## CaWO$_4$ in I4$_1$/a
DFT (r2SCAN) results
G$_{Hill}$: 38.09 GPa
aggregate Young's modulus Y (VRH): 99.40 GPa
elastic constant C$_{11}$: 152.3 GPa
elastic constant C$_{12}$: 68.34 GPa
elastic constant C$_{13}$: 47.99 GPa
experiment: shear modulus 37.18 GPa (tetragonal, 295 K, Hill average of measured adiabatic single-crystal elastic constants), Young's modulus 96 GPa, C11 141 GPa (scheelite, single crystal, 298 K), C12 61 GPa (scheelite, single crystal, 298 K), C13 50.4 GPa (single crystal, 293 K)

## VMoSiC3 in P3m1
PET-MAD-S 1.6 (machine-learned potential) results
G$_{Hill}$: 87.69 GPa
aggregate Young's modulus Y (VRH): 231.2 GPa
elastic constant C$_{11}$: 338.8 GPa
elastic constant C$_{12}$: 120.9 GPa
elastic constant C$_{13}$: 147.1 GPa
elastic constant C$_{33}$: 413.7 GPa

## MgZn$_2$Cl$_6$ in C2/m
rVV10 results
G$_{Hill}$: 12.49 GPa
aggregate Young's modulus Y (VRH): 32.50 GPa
ν$_{VRH}$: 0.301

## ScOs$_2$ in Fd$\bar{3}$m
MACE-MPA-0 (machine-learned potential) results
G$_{Hill}$: 94.58 GPa
aggregate Young's modulus Y (VRH): 252.3 GPa
elastic constant C$_{11}$: 372.1 GPa
elastic constant C$_{12}$: 193.2 GPa
elastic constant C$_{44}$: 98.15 GPa
ν$_{VRH}$: 0.334

## Ta$_4$Mo in R$\bar{3}$m
EAM (force field) results
G$_{Hill}$: 77.66 GPa
aggregate Young's modulus Y (VRH): 206.6 GPa
elastic constant C$_{11}$: 314.7 GPa
elastic constant C$_{12}$: 153.7 GPa
elastic constant C$_{13}$: 140.0 GPa
elastic constant C$_{33}$: 330.7 GPa

## C14H14N4S4 in P-1
rVV10 results
G$_{Hill}$: 6.32 GPa
aggregate Young's modulus Y (VRH): 17.02 GPa
ν$_{VRH}$: 0.347

## ErPdAs$_2$ in P4/nmm, on the lattice of UPdAs2
PET-OMat-S (machine-learned potential) results
G$_{Hill}$: 43.05 GPa
aggregate Young's modulus Y (VRH): 113.0 GPa
elastic constant C$_{11}$: 150.1 GPa
elastic constant C$_{12}$: 76.20 GPa
elastic constant C$_{13}$: 81.45 GPa
elastic constant C$_{33}$: 129.7 GPa

## Al$_2$TeSe in P3m1
r2SCAN+D3(BJ) results
G$_{Hill}$: 17.01 GPa
aggregate Young's modulus Y (VRH): 42.26 GPa
elastic constant C$_{11}$: 87.27 GPa
elastic constant C$_{12}$: 23.29 GPa
elastic constant C$_{13}$: 8.75 GPa

## RuPt6Ag3 in P3m1
MACE-MPA-0 (machine-learned potential) results
G$_{Hill}$: 47.03 GPa
aggregate Young's modulus Y (VRH): 129.9 GPa
elastic constant C$_{11}$: 309.0 GPa
elastic constant C$_{12}$: 162.4 GPa
elastic constant C$_{13}$: 112.8 GPa
elastic constant C$_{33}$: 256.6 GPa

## PbO in Fm$\bar{3}$m
DFT-LDA results
G$_{Hill}$: 37.77 GPa
aggregate Young's modulus Y (VRH): 101.5 GPa
elastic constant C$_{11}$: 196.0 GPa
elastic constant C$_{12}$: 63.96 GPa
elastic constant C$_{44}$: 25.52 GPa
ν$_{VRH}$: 0.343

## BeHg$_2$ZnTe$_4$ in R3m
PET-MAD-S 1.6 (machine-learned potential) results
G$_{Hill}$: 18.35 GPa
aggregate Young's modulus Y (VRH): 48.29 GPa
elastic constant C$_{11}$: 66.23 GPa
elastic constant C$_{12}$: 28.64 GPa
elastic constant C$_{13}$: 28.72 GPa
elastic constant C$_{33}$: 92.58 GPa

## SrPbTeO$_6$ in P312, on the lattice of SrSnTeO6
DFT (r2SCAN) results
G$_{Hill}$: 41.55 GPa
aggregate Young's modulus Y (VRH): 111.1 GPa
elastic constant C$_{11}$: 222.9 GPa
elastic constant C$_{12}$: 138.0 GPa
elastic constant C$_{13}$: 72.25 GPa